First-principles data

FeCoNi2Al2 (P-3m1) by r2SCAN meta-GGA → volume 11.7 Å^3/atom
triclinic RuIrSn6 (P-1, #2) by r2SCAN meta-GGA → volume 22.6 Å^3/atom
monoclinic Cd2VP2O9 (Cc, #9) by a learned potential, on a structure that the potential relaxed and DFT didn't → volume after relaxation with a machine-learning interatomic potential instead of DFT 13.81 Å^3/atom, MLIP formation energy (MLIP-relaxed structure, no DFT relaxation) -2.251 eV atom⁻¹, MLIP energy above competing phases (MLIP-relaxed structure, no DFT relaxation) 54 meV/atom
orthorhombic MgAl2SiN4 (Pmn2_1, #31) by HSE06 hybrid DFT → calculated band-gap energy 5.68 eV
BaCuFeF6 (P21/c) by r2SCAN+U (remark: the magnetic order is undecided) → maximum magnetic moment on an individual atom 3.75 μ_B, net magnetization 0.46 T, magnitude of the spin polarisation of the Fermi-level density of states 100 %, E(lowest non-FM order) − E(FM) 0.0 meV per magnetic atom
tetragonal CrRu4Ga2Al (I4mm, #107), double counting: fixed, kelvin: 600 by PBEsol+DMFT at 600 K with a fixed double counting, paramagnetic → calculated paramagnetic-phase band gap from dynamical mean-field theory 0.0 eV, DMFT mass renormalization 1.90, DMFT Sommerfeld coefficient per mole of formula units 47.5 mJ/(mol K²), DMFT persistent local moment 1.80 μ_B, DMFT instantaneous local magnetic moment 2.57 μ_B
monoclinic BeInAlSiN4 (Pc, #7) by HSE06 hybrid DFT → calculated band-gap energy 4.31 eV
cubic Na4SiTe4 (P-43m, #215), (210)-oriented surface by r2SCAN meta-GGA → γ_surf 0.13 J/m^2
rhombohedral MnFe (R-3m, #166) by r2SCAN meta-GGA → maximum magnetic moment on an individual atom 3.81 μ_B, net magnetization 1.97 T, magnitude of the spin polarisation of the Fermi-level density of states 54 %, E(lowest non-FM order) − E(FM) -35 meV per magnetic atom
orthorhombic La2SbTe2 (Ibam, #72), (130)-oriented surface by r2SCAN+rVV10 → γ_surf 0.59 J/m^2
trigonal Y2O2(CN2) (P-3m1, #164) by r2SCAN meta-GGA → modulus of elasticity in shear 28 GPa, Young's modulus 78 GPa
monoclinic Ga3P4 (P2_1, #4), no spin by r2SCAN+rVV10 → mass per unit volume 4.04 g/cc, cohesive energy 3.73 eV atom⁻¹, D(E_F) 0.025 per eV per atom
Y6Ni2Ag (Immm), (011) surface, no spin by r2SCAN meta-GGA → vacuum work function 3.06 eV
tetragonal MgHfZn2 (P4/mmm, #123) by r2SCAN meta-GGA → formation energy -0.15 eV atom⁻¹
FeAl2 (Fd-3m) by r2SCAN meta-GGA → formation energy -0.18 eV atom⁻¹; vs experiment: FeAl2 (P-1): formation enthalpy = -18.9 kcal/mol (298 K)
V3PdSb3 (P3) by r2SCAN+rVV10 → mass per unit volume 7.62 g/cc, E_compound − E_competing phases 89 meV/atom, cohesive energy 4.19 eV atom⁻¹, D(E_F) 0.51 per eV per atom